GGA-PBEsol run on TiMoAu (P4/nmm), on the lattice of TiNbAu finished: ρλ product along [001] = 16.50 10⁻¹⁶ Ω m²
r²SCAN run on rocksalt CTi (Fm-3m), ε_[001] = -1.5%, uniaxial finished: ρλ product along [001] = 24.47 10⁻¹⁶ Ω m², ΔE vs. the undeformed cell = 3.411 meV per atom, applied uniaxial stress (σ > 0 for tension) = -7.579 GPa
r²SCAN run on trigonal Mo4NbRu (P3m1) finished: ρλ product along [001] = 10.15 10⁻¹⁶ Ω m²
r²SCAN run on tetragonal Ba3Y (P4/mmm) finished: ρλ product along [001] = 26.10 10⁻¹⁶ Ω m²
r²SCAN run on tetragonal CaCu2Si2Sr (P4mm) finished: ρλ product along [001] = 91.18 10⁻¹⁶ Ω m²
r²SCAN run on In3SbTe2 (P-3m1) finished: ρλ product along [001] = 18.49 10⁻¹⁶ Ω m²
r²SCAN run on tetragonal AlLa3 (I4/mmm) finished: ρλ product along [001] = 11.94 10⁻¹⁶ Ω m²
r²SCAN run on AgPt (P4/mmm), 3 + 3 superlattice finished: ρλ product along [001] = 16.21 10⁻¹⁶ Ω m²
r²SCAN run on HfTa2Ru3 (P4/mmm) finished: ρλ product along [001] = 17.18 10⁻¹⁶ Ω m²
GGA-PBEsol run on trigonal In2Pt2Sn (P-3m1) finished: ρλ product along [001] = 41.72 10⁻¹⁶ Ω m²
r²SCAN run on rhombohedral GeTa2W3 (R-3m) finished: ρλ product along [001] = 30.87 10⁻¹⁶ Ω m²
GGA-PBEsol run on TaWGe (P4/nmm), on the lattice of TaVGe finished: ρλ product along [001] = 20.55 10⁻¹⁶ Ω m²